First-principles data

| crystal | symmetry | theory | remark | formation energy from the elements [eV/atom] | experimental value |
|---|---|---|---|---|---|
| rhombohedral KLi2Sb | R-3m, rhombohedral | AM05 | - | -0.52 | - |
| Ca2GeO4 | Ama2 | SevenNet-l3i5 (machine-learned potential) | - | -2.50 | - |
| orthorhombic silicon disulfide | - | r2SCAN+D4 | - | -0.82 | formation enthalpy -250.6 kJ/mol (298 K) |
| orthorhombic CoPbSn | Ima2, orthorhombic | DFT (r2SCAN) | - | 0.28 | - |
| orthorhombic Se2TeZn3 | C222, orthorhombic | DFT-PBEsol | - | -0.56 | - |
| hexagonal In3NP2 | P63mc, hexagonal | DFT (r2SCAN) | - | -0.12 | - |
| tetragonal In2SbSe | P4/mmm, tetragonal | DFT (LDA) | - | -0.27 | - |
| orthorhombic Ge2MgO5 | Cmcm, orthorhombic | SevenNet-l3i5 (machine-learned potential) | - | -1.87 | - |
| orthorhombic AlBiInSb | Pmm2, orthorhombic | PET-OMAD-S+D3(BJ) (machine-learned potential) | - | 0.09 | - |
| Ag2ZnPbS4 | I-4 | SevenNet-0 (machine-learned potential) | - | -0.26 | - |
| tetragonal Ag2BaInSn | I-4m2, tetragonal | DFT-PBEsol | - | -0.34 | - |
| tetragonal Li3SbSe4 | I-42m, tetragonal | vdW-DF3-opt2 | - | -0.76 | - |
| monoclinic Al2Cu2O3S | Cm, monoclinic | hybrid DFT (HSE06) | doubtful: it includes the strain energy of another functional's geometry | -1.70 | - |
| rhombohedral NbO3Sr | R-3c, rhombohedral | DFT-PBEsol | - | -2.93 | - |
| hexagonal AgK3Te | P63/m, hexagonal | optB88-vdW | doubtful: it includes the strain energy of another functional's geometry | -0.66 | - |
| monoclinic In4STe3 | Pm, monoclinic | PET-MAD-S 1.6 (machine-learned potential) | doubtful: it relaxed to a cell whose proportions differ from the given one's by over 8% | -0.47 | - |
| tetragonal Be2CdTe4Zn | I-4, tetragonal | r2SCAN+D4 | - | -0.49 | - |
| K2AuCuTe2 | P-6m2 | MACE-MPA-0 (machine-learned potential) | - | -0.64 | - |
| SrHSI | P63mc | RPA@r2SCAN | - | -1.53 | - |
| tetragonal CsNbTe4Tl2 | I-42m, tetragonal | DFT-PBEsol | - | -0.43 | - |
| In2MnZnF6 | Fm-3m | DFT (r2SCAN) | - | -2.33 | - |
| LaYInZn | F-43m | DFT (LDA) | - | -0.42 | - |
| tetragonal CaGaO6SbSr | I-4, tetragonal | DFT-PBEsol | - | -2.30 | - |
| tetragonal Ag2CuZr | I-4m2, tetragonal | WC | doubtful: it includes the strain energy of another functional's geometry | -0.03 | - |